[HSE06] MgO (space group Fm-3m), F on O's site next to Ti on Mg's site, charge 0, spin 3/2, about Cs symmetry: spin population summed over all F atoms = 0.12 electrons, spin population summed over all Mg atoms = 0.32 electrons, spin population summed over all O atoms = 0.41 electrons, spin population summed over all Ti atoms = 2.16 electrons
[PBEsol on HSE06 geometries] ZrHfO4 (space group Pc, No. 7), substitutional Ga on the Hf site adjacent to substitutional F on the O site (Ga_Hf–F_O), polar orthorhombic phase, Hf and Zr in alternate (001) planes, charge +1, spin 1/2, on the O site with 2 Hf and 1 Zr at a mean 2.11 Å, about C1 symmetry (remark: a lower, rearranged state exists): spin population summed over all F atoms = 0.00 electrons, spin population summed over all Ga atoms = -0.01 electrons, spin population summed over all Hf atoms = -0.01 electrons, spin population summed over all O atoms = 1.03 electrons, spin population summed over all Zr atoms = -0.02 electrons
[PBEsol on HSE06 geometries] α-quartz SiO2 (space group P3221, No. 154), F in an interstitial position adjacent to substitutional S on the O site (F_i–S_O), charge 0, spin 1/2, about C1 symmetry: spin population summed over all F atoms = 0.00 electrons, spin population summed over all O atoms = 0.21 electrons, spin population summed over all S atoms = 0.77 electrons, spin population summed over all Si atoms = 0.01 electrons
[r²SCAN on HSE06 geometries] monoclinic ZrO2, substitutional Ti on the Zr site adjacent to substitutional F on the O site (Ti_Zr–F_O), charge -1, spin 1, on the O site with 3 Zr at a mean 2.09 Å, about C1 symmetry: spin population summed over all F atoms = 0.02 electrons, spin population summed over all O atoms = 0.26 electrons, spin population summed over all Ti atoms = 1.48 electrons, spin population summed over all Zr atoms = 0.23 electrons
[HSE06] wurtzite GaN (space group P63mc), F on N's site next to In on Ga's site, charge +1, spin 1/2, about Cs symmetry (remark: this charge is never the stable one): spin population summed over all F atoms = 0.14 electrons, spin population summed over all Ga atoms = 0.16 electrons, spin population summed over all In atoms = 0.32 electrons, spin population summed over all N atoms = 0.38 electrons